Calculated properties

Within DFT (r2SCAN), a Ga atom (bonded to 4 O; 3.85 Å from the defect) (the higher in coupling of 2 such) at interstitial H (charge -1; as a hydroxyl; nearest metals Ga at 2.4 Å, Ga at 2.5 Å, Zn at 2.5 Å, Zn at 2.7 Å and In at 2.9 Å) in underdense amorphous InGaZnO4 of density 5.53 g/cm³ (remark: such values missed their lab check; a learned potential made the glass; metals trap two of the electrons, and in HSE06 such forms are almost never as stable as charge +1; includes a lasting rearrangement of the glass) is found to have a C_Q(⁷¹Ga) of 13.9 MHz and a quadrupolar asymmetry of 0.81.